nickel manganese titanium oxide (NiMnTiO₄) in No. 74, transition: Curie
functional: r²SCAN+U fit to orders, Monte Carlo
Curie temperature by the fit to orders: 72 K

FOV in No. 31, transition: Curie
functional: PBE+U fit to orders, Monte Carlo
Curie temperature by the fit to orders: 245 K